Calculated properties

At the r²SCAN with HSE06 band edges level, C on the O site (C_O) in 2H-AgAlO2 (equilibrated with the crystal's decomposition phases) shows a formation energy with Fermi level in mid gap of 9.59 eV. At the r²SCAN+rVV10 with HSE06 band edges level, Ta on the Th site (Ta_Th) in SrThBr6 [Pmma] shows a unpaired electrons (charge +1) of 0.00, a unpaired electrons (charge 0) of 1 and a unpaired electrons (charge -1) of 2. According to r²SCAN, a neutral S-site vacancy (V_S) in Ag6GeO4(SO4) [I41/amd] (sulfur-rich environment) has a unrelaxed formation energy of 13.23 eV. According to r²SCAN, a random substitutional alloy of Dy1.5Gd0.5O3 [Ia-3] has a volume of 15.1 Å³ per atom.